We ran r2SCAN+rVV10 on a Cl atom (in Cl5Si2; bonded to Si; one of 5 alike) of the adsorbed product of the step O-H* + Si2Cl6 → O-Si(SiCl3)Cl2* + HCl (SiCl3 = trichlorosilyl) on Ge(100)-(2×1), with one OH and one H on each dimer, and every OH on the same side of the row (coverage 0.78 per nm²) (remark: the product may have lower forms) and found that its Cl–Si bond length is 2.03 angstrom and its height along the surface normal, measured from the adsorbate-free slab's topmost heavy atom is 4.2 angstrom.